Computed values

| formula | space group | theory | remark | atomic volume [A^3/atom] |
|---|---|---|---|---|
| tetragonal Cd3Se2Te | I-4m2 | PET-OMat-S+D3(BJ) (machine-learned potential) | - | 31 |
| 2H-niobium disulfide | - | GFN1-xTB (tight binding) | doubtful: it relaxed to a cell whose proportions differ from the given one's by over 8% | 16 |
| trigonal Sn3Cd2HgTe6 | P3m1 | DFT (r2SCAN) | - | 40 |
| rhombohedral CaPbS2 | R-3m | DFT (PBEsol) | - | 24 |